Computed values

At the r2SCAN meta-GGA level, ZnTe (F-43m) (in tension along [100], other stresses relaxed) (remark: past the first instability in r2SCAN) shows a transverse strain (along [010], at 45% tensile strain) of -8.4 % and a transverse strain (along [010], at 47.5% tensile strain) of -9.5 %. At the GGA-PBEsol level, cubic Co (Fm-3m) ([110] tensile deformation with full transverse and shear relaxation) (remark: past the first instability in PBEsol) shows a transverse strain (along [001], at 6.2% tensile strain) of -4.5 %, a transverse strain (along [001], at 7.5% tensile strain) of -5.6 %, a transverse strain (along [001], at 8.6% tensile strain) of -6.8 %, a transverse strain (along [001], at 10% tensile strain) of -8.3 % and a transverse strain (along [001], at 12.5% tensile strain) of -11.8 %.